DFT results

[r2SCAN meta-GGA] tetragonal Sn2La4O in I4/mmm: total DOS at the Fermi energy calculated with SOC = 0.46 per eV per atom
[r2SCAN meta-GGA] Sc2Rh2O7 in Fd-3m: mean local plus induced spin moment per Rh atom = 1 μ_B
[r²SCAN+rVV10] triclinic C10H12N2O7 in P1: average atomic basin volume of carbon from Bader analysis = 7.7 Å^3, average atomic basin volume of hydrogen from Bader analysis = 3.9 Å^3, average atomic basin volume of oxygen from Bader analysis = 16.5 Å^3, average atomic basin volume of nitrogen from Bader analysis = 13.0 Å^3
[HSE06 hybrid DFT] rhombohedral In2MgBiO6 in R3: size of the largest magnetic moment inside any oxygen atomic sphere = 0.18 μ_B, size of the largest magnetic moment inside any bismuth atomic sphere = 0.12 μ_B
[r2SCAN meta-GGA] tetragonal Ag2ZrMg3 in P4/mmm: E_f = -0.1 eV per atom
[r2SCAN meta-GGA] α-AlCaBaF7: shear modulus of elasticity = 30.4 GPa, Young's modulus of elasticity = 79.5 GPa, Poisson's ratio = 0.31, mass per unit volume = 4.16 g cm⁻³, incompressibility K = 68.4 GPa, elastic anisotropy index Aᵁ = 0.60
[r2SCAN meta-GGA] orthorhombic SnAu3Ba4 in Pmm2: ε″ (interband, 3 eV) = 5.2, ε″ (interband, 5 eV) = 6.8
[HSE06 hybrid DFT] orthorhombic AmSrO4 in Pbcm: computed lowest direct bandgap = 1.66 eV
[r2SCAN meta-GGA] La5Pd2O12 in C2/m: ρλ figure of merit along the worst transport axis = 181 ×10⁻¹⁶ Ω m², current spin polarization = -99 %
[r²SCAN+rVV10] triclinic C13H8AgF3N4O3S2 in P-1: convex hull distance ΔE_hull = 316 meV atom⁻¹, crystal binding energy relative to isolated atoms = 4.97 eV per atom, mass per unit volume = 2.20 g cm⁻³
[r²SCAN+rVV10] Tl3U3NpS8 in R-3m: magnetization M = 0.8 μ_B/atom
[r2SCAN meta-GGA] tetragonal InZn4Ca2Ge3 in P-4m2: plasma energy = 4.36 eV, rms band velocity at the Fermi level = 8.83 ×10⁵ m/s, resistivity–mean free path product (ρλ) = 25.8 ×10⁻¹⁶ Ω m², minimum plasma energy ħω_p = 1.24 eV, largest principal plasma frequency = 5.27 eV, ρλ product along the best axis = 18.0 ×10⁻¹⁶ Ω m²